Calculated properties

With r²SCAN molecular dynamics, we obtain for the recoil ejection of SiBr from the surface of Si(111), with one H on each top Si atom, then modified (H replaced by Br: 7.8 per nm²) (kick along the outward normal to the group SiBr as a whole, which has 3 Si-Si bonds to the surface and whose Si lies 2.23 Å below the highest atom, 1.15 nm² cell at 0 K, one trajectory after a recoil of 16.16 eV) a greatest force pulling the SiBr back of 4.39 eV/Å, a rise of the SiBr at the greatest force of 1.12 Å, an angle of its flight from the normal (as the SiBr comes clear) of 1 degrees, a kinetic energy of its lateral motion (as the SiBr comes clear) of 0.00 eV, a kinetic energy of its rotation and vibration (as the SiBr comes clear) of 0.31 eV and a kinetic energy of the slab (as the SiBr comes clear) of 0.89 eV.